HSE06 predicts that a wurtzite-derived Mg2SbN3(110) slab (MgSbN2-terminated, with MgN beneath, from the bulk band edges) has an electron affinity (EA) of 3.4 eV.
HSE06 gives a SnN2Se2(001) slab [C2/m, No. 12] (Se-terminated, with Sn beneath, from the bulk band edges) an electron affinity (EA) of 5.1 eV.
r²SCAN+rVV10 predicts that the (010) surface of Sb2F7 [P21/m] (ending in F over Sb, from the bulk band edges) has an electron affinity (EA) of 3.6 eV.
HSE06 predicts that the (0001) facet of trimagnesium dinitride (Mg3N2) [R-3c, No. 167] (N-terminated, with 3 Mg beneath, from the bulk band edges) has an electron affinity (EA) of 3.4 eV.
HSE06 gives the (212) surface of CaB3O3(OH)5·H2O [P-1] (ending in H over OH (out of BO3H3), CaOH2 (out of CaBO3H2), half a plane of O, H, half a plane of O, BO2 (out of CaBO3H2), BO, BO3H3, 2 H, BO2H2 (out of BO3H3), BO, CaBO3H2, 2 O and H, from the bulk band edges) an electron affinity (EA) of -0.5 eV.
r2SCAN predicts that the (10-14) surface of BaNb2O3(PO4)2 [R-3c] (ending in O over O, O and Nb, from the bulk band edges) has an electron affinity (EA) of 6.2 eV.
HSE06 predicts that the (100) facet of thallium gallium ditelluride (TlGaTe2) [I4/mcm, No. 140] (Te-terminated, with TlGa beneath, from the bulk band edges) has an electron affinity (EA) of 4.6 eV.
HSE06 gives the (111) surface of NaSbF6 [Fm-3m] (ending in half a plane of Na over 3 F, from the bulk band edges) an electron affinity (EA) of 4.1 eV.
r²SCAN+rVV10 predicts that an ordered BaTe0.5Se2.5(110) slab [Cm, No. 8] (Se-terminated, with BaSe2 beneath, from the bulk band edges) has an electron affinity (EA) of 4.2 eV.
r²SCAN+rVV10 predicts that a Sn2RbBr5(102) slab [I4/mcm, No. 140] (Sn-terminated, with Br beneath, from the bulk band edges) has an electron affinity (EA) of 3.5 eV.
HSE06 predicts that a CuSiF6·4H2O(010) slab [P2_1/c, No. 14] (H-terminated, with H and O beneath, from the bulk band edges) has an electron affinity (EA) of 2.9 eV.
r²SCAN+rVV10 predicts that a SnP2O3Cl8(100) slab [P-1, No. 2] (Cl-terminated, with Cl and Cl beneath, from the bulk band edges) has an electron affinity (EA) of 3.5 eV.
HSE06 gives a BiKP2S6(10-1) slab [P2_1, No. 4] (S-terminated, with 2 S beneath, from the bulk band edges) an electron affinity (EA) of 3.5 eV.
r²SCAN+rVV10 gives a SnAg2TeS2(010) slab [Cmc2_1, No. 36] (terminated by 2 Ag, with 2 S beneath, from the bulk band edges) an electron affinity (EA) of 5.0 eV.
r2SCAN predicts that the (101) surface of Sr2MgWO6 [I4/m] (ending in half a plane of Mg over O, from the bulk band edges) has an electron affinity (EA) of 1.1 eV.
HSE06 predicts that an Al2InAg3Se6(103) slab [I-4, No. 82] (terminated by 3 Ag, with Se beneath, from the bulk band edges) has an electron affinity (EA) of 4.3 eV.
HSE06 gives the (100) surface of Ni2V2O7 [P21/c] (ending in O over O, from the bulk band edges) an electron affinity (EA) of 5.3 eV.
HSE06 gives the (011) facet of potassium chlorate(V) (KClO3) [Pnma, No. 62] (O-terminated, with K beneath, from the bulk band edges) an electron affinity (EA) of 0.3 eV.
HSE06 predicts that a VBaN2(041) slab [Cmce, No. 64] (Ba-terminated, with a half-occupied layer of N and 2 N beneath, from the bulk band edges) has an electron affinity (EA) of 0.8 eV.
r2SCAN gives the (31-1) facet of lithium azide (LiN3) [C2/m, No. 12] (N-terminated, with LiN beneath, from the bulk band edges) an electron affinity (EA) of 2.0 eV.
HSE06 predicts that a SnGa2CdAs4(110) slab [I-42m, No. 121] (terminated by a half-occupied layer of Ga2As2, with CdSnAs2 beneath, from the bulk band edges) has an electron affinity (EA) of 4.0 eV.
r2SCAN gives the (110) facet of trigermanium tetranitride (Ge3N4) [I-43d, No. 220] (terminated by a half-occupied layer of Ge, with Ge and N beneath, from the bulk band edges) an electron affinity (EA) of 3.8 eV.
HSE06 predicts that the (011) surface of V2O3 [Iba2] (ending in O over VO, O and 2 V, from the bulk band edges) has an electron affinity (EA) of 2.7 eV.
HSE06 predicts that a Mn2Rb3Cl7(001) slab [I4/mmm, No. 139] (Cl-terminated, with Rb beneath, from the bulk band edges) has an electron affinity (EA) of 0.8 eV.
r2SCAN predicts that the (010) facet of silver gallate (AgGaO2) [Pna2_1, No. 33] (O-terminated, with AgGa beneath, from the bulk band edges) has an electron affinity (EA) of 5.9 eV.
r²SCAN+rVV10 predicts that a C8H9CoNO6(010) slab [P-1, No. 2] (N-terminated, with H beneath, from the bulk band edges) has an electron affinity (EA) of 3.7 eV.
r2SCAN predicts that the (10-1) facet of discandium trisulfide (Sc2S3) [C2/m, No. 12] (Sc2S3-terminated, with Sc2S3 beneath, from the bulk band edges) has an electron affinity (EA) of 4.5 eV.
HSE06 gives a Ba3BPS7(001) slab [Pnma, No. 62] (terminated by 2 S, with P beneath, from the bulk band edges) an electron affinity (EA) of 3.0 eV.
r2SCAN gives the (10-10) surface of Y3CuSnS7 [P63] (ending in S over S and Y, from the bulk band edges) an electron affinity (EA) of 3.9 eV.
r²SCAN+rVV10 gives a SbSiSe3(10-17) slab [R-3, No. 148] (Se-terminated, with Se (out of SiSe), Si (out of SiSe), SbSe and Se beneath, from the bulk band edges) an electron affinity (EA) of 4.4 eV.
HSE06 predicts that the (101) surface of AgPdAuF6 [P42nm] (ending in AuF over F, from the bulk band edges) has an electron affinity (EA) of 6.2 eV.
HSE06 gives a FeVO4·H2O(1-10) slab [P-1, No. 2] (terminated by H (out of H2O), with OH (out of H2O) and O beneath, from the bulk band edges) an electron affinity (EA) of 4.6 eV.